PdRb2H6 (space group No. 225); GGA-PBEsol; elastic constant C44 7.38 GPa; Poisson's ratio (Hill average) 0.290; longitudinal speed of sound in a polycrystal 2.819 km/s; transverse speed of sound in a polycrystal 1.532 km/s; elastic Debye temperature 198.8 K